formula; space group; theory; bulk elastic modulus [GPa]
Au9Li2Cu; Cmmm; DFT-PBEsol; 131